Calculated properties

Within harmonic transition-state theory on optB88-vdW//rev-vdW-DF2, MoO₂Cl₂* dissociation to MoO₂Cl* + Cl* on H/Mo(110) with 5.3 H atoms/nm² (supercell area of 1.12 nm²) (remark: the same calculation in rev-vdW-DF2 missed its lab check on clean surfaces' barriers; may be too fast, as any rise to the separated fragments isn't counted) is found to have a common logarithm of the reaction probability per surface collision from the gas phase at 300 °C, layer blocking not included of 0.0.

Within scalar-relativistic r2SCAN, an isolated pair of neutral Zn and Cs atoms (lowest electronic state found, spin-unrestricted) is found to have an expectation value of the total spin-squared operator S² at r = 2.2 Å of 0.76, an expectation value of the total spin-squared operator S² at r = 2.4 Å of 0.76, an expectation value of the total spin-squared operator S² at r = 2.6 Å of 0.76, an expectation value of the total spin-squared operator S² at r = 2.8 Å of 0.76, an expectation value of the total spin-squared operator S² at r = 3 Å of 0.75 and an expectation value of the total spin-squared operator S² at r = 3.25 Å of 0.75.

Within transition-state theory with Eckart tunneling on ωB97M-V//ωB97X-D3(BJ), the gas-phase protolysis Ir(acac)(cod) + N2H4 → Ir(NH2NH)(cod) + Hacac (Hacac: acetylacetone (enol), acac: acetylacetonate, cod: 1,5-cyclooctadiene) (remark: this method missed its lab check on rates) is found to have a common logarithm of the limiting high-pressure reaction probability per collision at 100 °C of -16.7, a common logarithm of the limiting high-pressure reaction probability per collision at 200 °C of -14.3, a common logarithm of the limiting high-pressure reaction probability per collision at 300 °C of -12.8 and a common logarithm of the limiting high-pressure reaction probability per collision at 400 °C of -11.6.

Within rev-vdW-DF2, the surface reaction AlH₃I* → AlH₂I* + H* on the Al-terminated γ-TiAl(110) surface is found to have a breaking Al-H bond distance at the TS of 2.29 Å, a ν‡ (magnitude of the imaginary frequency, fixed slab) of 438 cm^-1, a net adsorbate charge at the transition state from Bader analysis of -1.99 e and a change in forward activation energy on including zero-point energy of -0.08 eV.

Ba substituting for Si (Ba_Si) in 4H-SiC (4H, Si(k) site, q = -2, defect concentration 1×10²⁰ cm⁻³, free-carrier scattering neglected) was studied in HSE06 (partly with r2SCAN force constants) + T-matrix and Boltzmann transport (remark: the same calculation in r2SCAN missed its lab check on dopants that give free carriers; from a small supercell, whose images affect the defect strongly), where its mean rate of pure mass-difference scattering of phonons by defects at 2 THz equals 1.5 ns⁻¹, its mean rate of pure mass-difference scattering of phonons by defects at 3 THz equals 13 ns⁻¹, its mean rate of pure mass-difference scattering of phonons by defects at 4 THz equals 110 ns⁻¹, its mean rate of pure mass-difference scattering of phonons by defects at 6 THz equals 240 ns⁻¹, its mean rate of pure mass-difference scattering of phonons by defects at 8 THz equals 71 ns⁻¹ and its mean rate of pure mass-difference scattering of phonons by defects at 12 THz equals 65 ns⁻¹.

Within RPBE//PBE0-D3(BJ), the gas-phase reaction BH2Br → BH2 + Br (remark: not checked against measurements) is found to have a ΔHr(T = 298 K) of 423.0 kJ/mol.

Within GGA-PBEsol, vacancy-compensated Cr-doped Pca2₁ Hf₀.₅Zr₀.₅O₂, Cr on 6.25% of cation sites and vacancies on 1.56% of O sites (unstressed, one Hf₁₅Zr₁₅Cr₂O₆₃ SQS, uniform polarization inversion, polar → tetragonal → reversed polar) (remark: not checked against measurements; the tetragonal structure is distorted) is found to have a ΔE between final and initial polarization states, E_final − E_initial, with dopants kept on their original sites of 28.0 meV per formula unit and a ½ΔP on switching, c-axis component of 48.6 μC cm⁻².

Within RPBE//r2SCAN+rVV10, the etch step *ZrF2 + *O + HF(g) → *ZrF2-F + *O-H (HF splitting its H-F bond; once the site has reacted with 2 HF) on pristine monoclinic ZrO₂(1̄11) (1.33 nm² supercell) (remark: not checked against measurements) is found to have an adsorption energy before reaction (negative if bound) of -0.45 eV.

Rh on Si's site at the Lomer edge dislocation in Si [Fd-3m] (Burgers vector 1/2⟨110⟩, line along ⟨110⟩, glide plane (001), core structure: 5/7 ring, one defect per 15.4 Å of line) was studied in r²SCAN (remark: the crystal between the cell's cores is strongly sheared), where its nearest-neighbor distance of Rh in bulk, q = +1 equals 2.33 Å and its Löwdin charge of Rh in the bulk, charge state +1 equals 0.17 e.

The reaction N-H* + HfI4 → N-HfI3* + HI at a full inhibitor layer of butanal (bound by butanal → C4H8O*; 0.9 per nm²) on a-Si₃N₄ slab terminated by NH₂ (4.3 nm⁻²) and NH (4.3 nm⁻²) (cell footprint 1.16 nm², gas pressure set to 10 Pa) was studied in transition-state theory on r2SCAN+rVV10 (remark: not checked against measurements; its edge-sharing tetrahedra may be unusually reactive; one patch of a glass that a learned potential made; other bonds change too; the slab has a lower form; with estimated vibrations), where its log10(r_net / s⁻¹) per site at 150 °C, competing reactions neglected equals 4.0, its log10(r_net / s⁻¹) per site at 250 °C, competing reactions neglected equals 3.9 and its log10(r_net / s⁻¹) per site at 350 °C, competing reactions neglected equals 3.9.

Within transition-state theory on optB88-vdW//r2SCAN+rVV10, tricarbonyl(2,3-dimethylbutadiene)ruthenium adsorbed on a full inhibitor layer of butanal (bound by butanal → C4H7O* + ½ H2; 3.8 per nm²) on bare Ru(0001) (1.57 nm² cell, gas at 10 Pa) (remark: not checked against measurements; with estimated vibrations) is found to have a log₁₀ of the equilibrium fractional surface coverage of the undissociated molecule at 250 °C, reactions excluded of -8.1.

Within GGA-PBEsol, the band of the antisymmetric N-C stretch of CH3 bonded to N (mixed with the rock of CH3 bonded to N; one mode per cell) at the reacting site after the step O-H* + O-Hf(C5H5)(NMe2)2* → (O)2Hf(C5H5)(NMe2)* + HNMe2 (earlier: HfCp(NMe2)3 binds at O-H and loses NMe2 as HNMe2) on amorphous SiO2 with 4.1 OH per nm² (1.5 nm² cell) (remark: one small patch, and a learned potential made the glass; the product may have lower forms) is found to have an avg. bond length (stretching bonds) of 1.460 Å.

Within r2SCAN-D4//ωB97X-D3(BJ), the gas-phase dissociation ZnCl2(thf) → ZnCl(thf) + Cl (thf: tetrahydrofuran) (remark: not checked against measurements) is found to have a dissociation energy at 0 K of 4.60 eV.

Within RPBE//r2SCAN+rVV10, the removal of one surface atom as PH3(g) on InP(110) surface carrying 2.7 adsorbed hydrogen atoms per nm², with no adsorbates beforehand (1.47 nm² supercell) (remark: not checked against measurements; an upper bound) is found to have a lowest-energy removal cost among the sites examined, any ligands taken off the surface of 0.36 eV.

a neutral Tc atom interacting with a neutral Os atom in vacuum (unrestricted formalism, lowest electronic state obtained) was studied in scalar-relativistic LDA (remark: unlike r2SCAN's), where its N↑ − N↓ at 0.35 Å separation equals 3 and its N↑ − N↓ at 0.4 Å separation equals 1.

Hf₀.₅Zr₀.₅O₂ with the monoclinic P21/c crystal structure (in-plane lattice fixed to the polar phase's (001) plane at +2% biaxial strain, most stable orientation of this phase, one Hf₁₆Zr₁₆O₆₄ special quasirandom structure) was studied in r2SCAN+rVV10 (remark: not checked against measurements), where its energy relative to the polar orthorhombic Pca2_1 film equals -70.7 meV per formula unit.

the surface step CNC(CH₃)NCHO* + O* → CNC(CH₃)NCO* + OH* on the (111) face of iridium was studied in rev-vdW-DF2 (remark: not checked against measurements), where its reaction energy for separately adsorbed reactants and products equals 0.02 eV.

BaTiO₃ perovskite ((001)-oriented film under 0% biaxial strain, space group R3m) was studied in r2SCAN+rVV10 (remark: not checked against measurements), where its strain energy E_strain relative to the zero-stress cell equals 0.1 meV per formula unit and its in-plane stress (σxx + σyy)/2 (tensile positive) equals 0.0 GPa.

V_O defect in the interface region of a-Al₂O₃ on a-InGaZn₄O₇ (distance to interface 1 = 0.7 Å, in a-Al₂O₃, nearest neighbors 2 × Al, 1 × Zn) was studied in HISS (remark: one site in one model; shallow levels aren't counted; includes a wider rearrangement of the stack; a lower structure may be missing), where its charge state stable throughout the band gap of amorphous InGaZn₄O₇ equals 2 e.

Within RPBE, adsorption structure of SiH₂ on unterminated cubic TaN(100), distorted (undissociated, 0.65 molecules/nm²) (remark: the same calculation in r2SCAN+rVV10 missed its lab check; the thin slab distorts; the surface is metastable, as it has a lower form; a bond of the surface opens) is found to have a binding energy to the surface (negative if bound) of -3.96 eV.

Within r²SCAN, C at the coincidence interface of Ir(111) with β-Si3N4(0001) (one solute atom per 1.60 nm², matched at 25:3 surface cells, rotated by 30°, Si3N4 strained by 3.2% and 3.2%) (remark: not checked against measurements; an idealized interface, with no sites tried inside the Si3N4) is found to have a bulk-to-free-surface segregation energy of an interstitial solute in iridium, onto the Ir fracture surface (negative ⇒ segregation favoured) of -2.34 eV.

Within r2SCAN+rVV10, Ti(OiPr)4 adsorbed on hydroxylated monoclinic HfO2(-111), with 2.3 terminal OH and 2.3 bridging OH per nm² (undissociated, 0.57 molecules/nm²) is found to have a minimum Ti-O distance between adsorbate Ti and surface O of 2.13 Å, a minimum O-Hf distance between adsorbate O and surface Hf of 2.14 Å, a largest Δr(Ti–O) upon adsorption of 0.217 Å and a largest Δr(C–O) upon adsorption of 0.040 Å.

Within ωB97M-V/SMD//B3LYP-D4 with no outer waters, the aqueous conversion of [Ti(PO4)(OH)3(H2O)]²⁻ (distorted octahedral, singlet, ligand bound by 2 phosphoryl O) to [TiO(HPO4)(OH)2]²⁻ (square pyramidal, singlet, ligand bound by 2 phosphoryl O, protonated at phosphoryl O) (balanced by liquid water; ligand, in any protonation state: phosphate) (remark: not checked against measurements) is found to have a standard-state Gibbs free energy change (25 °C) of -1.7 kJ/mol.

gaseous MoH(CO)2⁺ (cation of: dicarbonylhydridomolybdenum) was studied in ωB97M-V//ωB97X-D3(BJ) (remark: a ground state's spin is unsure), where its ground-state 2S + 1 value equals 3.

N on Sb's site in AlSb [F-43m] was studied in G0W0 from r2SCAN + r2SCAN+rVV10 relaxation energies (remark: a charge may not be stable; spin-orbit coupling matters here, and is left out; not converged with the cell's size; not checked against measurements), where its double acceptor level (-1/-2) above Ev equals 1.82 eV.

gaseous OMCTS⁺ (doublet, cation of: octamethylcyclotetrasiloxane) was studied in ωB97X-D3(BJ), where its zero-point energy EZP equals 8.664 eV.

Interstitial Pd in PdSi [Pnma] was studied in r2SCAN + transition-state theory with r2SCAN vibrations (remark: this method missed its lab check on diffusion in compounds), where its log10 Dd ∥ b (defect diffusivity in cm²/s, T = 300 °C) equals -13.8.

the reaction SiHCl3* → SiCl3* + H* on Si-terminated MnP-type RhSi(011) (axes b < a < c) was studied in r2SCAN+rVV10//rev-vdW-DF2 (remark: the same calculation in rev-vdW-DF2 missed its lab check), where its activation energy (Ea) relative to the adsorbed reactant state equals 0.04 eV and its transition-state energy referenced to the vapour-phase reactant equals -0.51 eV.

dissociative electron attachment to gas-phase GeF(OH)₂ yielding Ge(OH)₂⁻ + F was studied in B2GP-PLYP-D3(BJ)//ωB97X-D3(BJ) (remark: not checked against measurements), where its thermodynamic threshold (T = 0 K) equals 3.06 eV.

Within DFT-LDA, polar orthorhombic (Pca21) Hf0.5Zr0.5O2 with Ge on 6.25% of the cation sites and uncompensated vacancies on 3.12% of the O sites (stress-free, one quasi-random Hf15Zr15Ge2O62 cell) (remark: not checked against measurements) is found to have a tr(ε^S)/3 (static, relative) of 26.7, an average ion-clamped dielectric constant ε∞ of 5.44, a low-frequency dielectric constant along [100], the long axis, at constant strain of 28.4, an ε22(0), electronic plus ionic, at fixed strain of 25.2 and a static relative permittivity εr along the polar c-axis at constant strain of 26.6.

A surface N atom (bonded to 5 Ti, and to Ga of the adsorbate; level with the adsorbate-free surface's top heavy atom) beside intact adsorbed GaMe3 on bare TiN(100) surface (adsorbate coverage of 0.86 per nm²) was studied in PBEsol ΔSCF on r2SCAN+rVV10 geometries (remark: its lab check passed, but had no case like this), where its BE(N 1s) relative to the Fermi edge with single-line experimental calibration equals 397.38 eV and its ΔEB(N 1s) relative to the substrate line equals -0.05 eV.

Within LAK on r2SCAN geometries, an In atom (bonded to 5 O at 2.09 to 2.24 Å) in amorphous indium gallium zinc oxide with an atomic ratio of In:Ga:Zn = 2:2:1 (non-defective cell, melt-quench realization 4) (remark: such values missed their lab check, which had only other elements; a learned potential made the glass) is found to have a C_Q (e²qQ/h) of ¹¹⁵In of 246 MHz.